Relaxed structures from a DFT study of the gas-phase ligand exchange ZnCl2 + SiH2I2 → ZnClI + SiH2ClI

They can include metastable forms and fragments. Learned potentials proposed many of the starting structures.

The reactants' complex (2 Cl, 2 H, 2 I, 1 Si and 1 Zn atoms, singlet), relaxed in ωB97X-D3(BJ):
8
pbc="F F F"
Zn -0.043 0.819 -1.672
Cl -1.526 -0.689 -2
Cl 1.154 2.476 -2.257
I -0.876 1.536 1.07
Si -0.013 -0.711 1.342
H -1.046 -1.693 0.982
H 0.489 -0.858 2.72
I 1.86 -0.882 -0.185
